Calculated properties

With DFT-LDA, we obtain for an atomically thin sheet of NbSeTe in P63mc, #186 (1 layer) a near-Fermi-level density of states (DOS, window half-width ≈ 0.2 eV) of 1.052 states/eV per atom.

With GGA-PBEsol, we obtain for the BaNiS2 (100) surface in P4/nmm, #129 (8.8 Å film) a near-Fermi-level density of states (DOS, window half-width ≈ 0.2 eV) of 0.738 states/eV per atom.